{"formula": "MgPtCuGa", "sg": "F-43m, No. 216", "xc": "MS2", "DOS within ~0.2 eV of E_F [states/eV per atom]": 0.297, "avg. Fermi velocity v_F [10⁵ m/s]": 10.78}
{"formula": "ZrTe2", "sg": "R-3m, No. 166", "xc": "HSE06+D3(BJ)", "DOS within ~0.2 eV of E_F [states/eV per atom]": 0.205}
{"formula": "TaSi", "sg": "Cmcm", "xc": "DFT-LDA", "DOS within ~0.2 eV of E_F [states/eV per atom]": 0.530, "avg. Fermi velocity v_F [10⁵ m/s]": 5.361}
{"formula": "Ta2Cu2Si2AsP", "sg": "P4mm, No. 99", "xc": "HSE", "DOS within ~0.2 eV of E_F [states/eV per atom]": 0.263, "G_H [GPa]": 67.19, "Young's modulus (Voigt–Reuss–Hill average) [GPa]": 176.8, "C11 [GPa]": 295.6, "C12 [GPa]": 132.0, "C13 [GPa]": 101.6}
{"formula": "FeIrSi8", "sg": "Cmmm, No. 65", "xc": "DFT-LDA", "DOS within ~0.2 eV of E_F [states/eV per atom]": 0.301}
{"formula": "Hf3Se", "sg": "Cmcm, No. 63", "xc": "r2SCAN+rVV10", "DOS within ~0.2 eV of E_F [states/eV per atom]": 0.556}
{"formula": "HfRuN2", "sg": "Pmma, No. 51", "xc": "GGA-PBEsol", "DOS within ~0.2 eV of E_F [states/eV per atom]": 0.511}
{"formula": "Ge2Si3C3", "sg": "P3m1", "case": "+4.5% shear strain between [11-20] and [1-100]", "xc": "r2SCAN+SOC", "DOS within ~0.2 eV of E_F [states/eV per atom]": 0.217, "strain energy [meV atom⁻¹]": 9.349, "shear component of the stress tensor [GPa]": 5.141}
{"formula": "Hf3RuIn2", "sg": "P4/mmm, No. 123", "xc": "HSE", "DOS within ~0.2 eV of E_F [states/eV per atom]": 0.515}
{"formula": "B2 PdLi", "xc": "r²SCAN", "DOS within ~0.2 eV of E_F [states/eV per atom]": 0.303, "avg. Fermi velocity v_F [10⁵ m/s]": 8.408}
{"formula": "CaZn2SiAs", "sg": "I4mm, No. 107", "xc": "HSE", "DOS within ~0.2 eV of E_F [states/eV per atom]": 0.293}
{"formula": "Ni2In-type Mg2Sn", "xc": "LDA (VWN)+SOC", "DOS within ~0.2 eV of E_F [states/eV per atom]": 0.419}
{"formula": "ZrVP", "sg": "I4/mmm, No. 139", "xc": "r²SCAN", "DOS within ~0.2 eV of E_F [states/eV per atom]": 0.525}
{"formula": "LaAu2ZnAl", "sg": "I-4m2, No. 119", "xc": "PBEsol+D3", "DOS within ~0.2 eV of E_F [states/eV per atom]": 0.675}
{"formula": "LaZnAs", "sg": "P3m1, No. 156", "case": "lattice fixed to that of LaAuAs", "xc": "GGA-PBEsol", "DOS within ~0.2 eV of E_F [states/eV per atom]": 0.235, "avg. Fermi velocity v_F [10⁵ m/s]": 3.599, "Drude plasma energy ħω_p averaged over directions [eV]": 2.034, "ab-plane unscreened plasma frequency [eV]": 2.102, "bare c-axis plasma frequency ω_p,c [eV]": 1.891, "orientation-averaged ρλ product [10⁻¹⁶ Ω m²]": 67.11}
{"formula": "Ru5Cu3", "sg": "P-6m2", "xc": "GGA-PBEsol", "DOS within ~0.2 eV of E_F [states/eV per atom]": 0.701, "G_H [GPa]": 122.5, "Young's modulus (Voigt–Reuss–Hill average) [GPa]": 316.6, "C11 [GPa]": 471.8, "C12 [GPa]": 176.8, "C13 [GPa]": 145.2}
{"formula": "CaMoAsO6", "sg": "P312", "case": "on the lattice of BaMoAsO6", "xc": "PBEsol+U", "DOS within ~0.2 eV of E_F [states/eV per atom]": 0.302}
{"formula": "SrPdSb", "sg": "P-6m2, No. 187", "xc": "DFT-LDA", "DOS within ~0.2 eV of E_F [states/eV per atom]": 0.501, "avg. Fermi velocity v_F [10⁵ m/s]": 5.877}
{"formula": "Pd2Tl3", "sg": "P-3m1, No. 164", "case": "biaxially strained by -2.4% in the (10-10) plane", "xc": "vdW-DF", "DOS within ~0.2 eV of E_F [states/eV per atom]": 0.359, "strain energy [meV atom⁻¹]": 5.137, "mean in-plane stress σ_∥ (positive = tensile) [GPa]": -1.407}
{"formula": "Al4NP2Bi", "sg": "P-4m2, No. 115", "case": "lattice fixed to that of Al4NP2Sb", "xc": "BEEF-vdW", "DOS within ~0.2 eV of E_F [states/eV per atom]": 0.130}
{"formula": "RhPt2Al2", "sg": "P-3m1, No. 164", "xc": "AM05", "DOS within ~0.2 eV of E_F [states/eV per atom]": 0.217}
{"formula": "Ru3Pd3Ge2Si", "sg": "P-6, No. 174", "xc": "GGA-PBEsol", "DOS within ~0.2 eV of E_F [states/eV per atom]": 0.975, "G_H [GPa]": 47.98, "Young's modulus (Voigt–Reuss–Hill average) [GPa]": 133.6, "C11 [GPa]": 264.7, "C12 [GPa]": 203.8, "C13 [GPa]": 172.5}
{"formula": "hexagonal WC", "sg": "P-6m2", "case": "-1.5% biaxial strain in the (11-20) plane", "xc": "r²SCAN", "DOS within ~0.2 eV of E_F [states/eV per atom]": 0.136, "strain energy [meV atom⁻¹]": 13.54, "mean in-plane stress σ_∥ (positive = tensile) [GPa]": -14.36}
{"formula": "TiZr", "sg": "Pmma", "xc": "DFT-LDA", "DOS within ~0.2 eV of E_F [states/eV per atom]": 1.233}